According to r²SCAN, γ-TeO2 (P212121) (remark: signs depend on the cell's orientation) has a lattice contribution to the linear electro-optic coefficient r41 of 1.43 pm/V, a lattice contribution to the linear electro-optic coefficient r52 of 0.85 pm/V and a lattice contribution to the linear electro-optic coefficient r63 of 0.66 pm/V.